Simulation summary

## cubic niobium in Im3̄m, diffusion of interstitial Rh
PBEsol on r2SCAN geometries results
remark: the same calculation in r2SCAN missed its lab check
energy of the highest saddle above the substitutional guest: 3.73 eV